formula, system, theory, remark, interatomic distance between bonded Ti and H atoms [angstrom], shortest Ti–Si bond length [angstrom], maximum bond distance r_max(Ti–Si) [angstrom], surface–adsorbate Ti–C bond length [angstrom], surface–adsorbate Ti–Al bond length [angstrom]
bare (001) surface of C54-TiSi2, "surface Ti atom (bonded to H and 7 Si, and to C and Al of the adsorbate; 0.1 Å above the adsorbate-free surface's top heavy atom) beside reacted AlMe2Cl (inserted into a surface bond), coverage = 0.64/nm2", r2SCAN+rVV10, "the thin slab distorts; the surface is metastable, as it has a lower form; other products may be lower", 2.12, 2.60, 2.81, 2.39, 2.91